formula; symmetry; functional; result
LiSrLaH6; I4mm; r2SCANh; "calculated E_g^dir 2.83 eV; calculated density 4.01 g cm⁻³; decomposition energy ΔE_d (compound minus competing phases) 20 meV/atom"
cesium trifluoride; Pnnm, no. 58; B3LYP; "calculated E_g^dir 4.80 eV; calculated density 2.93 g cm⁻³"
Cs2NaTlF6; Fm-3m, no. 225; HSE06; "calculated E_g^dir 5.70 eV; calculated density 5.39 g cm⁻³; decomposition energy ΔE_d (compound minus competing phases) -28 meV/atom"
tetragonal cesium perrhenate; I4_1/amd, no. 141; HSE06; calculated E_g^dir 5.89 eV
beta-rubidium silanide; -; HSE06; calculated E_g^dir 3.07 eV
Cs3Sc2Cl9; R3m, no. 160; HSE06; calculated E_g^dir 5.30 eV
orthorhombic LaInO3; Pnma; HSE06; "calculated E_g^dir 4.34 eV; calculated density 7.16 g cm⁻³; decomposition energy ΔE_d (compound minus competing phases) -15 meV/atom"
ThIrSb; F-43m, no. 216; HSE06; calculated E_g^dir 1.07 eV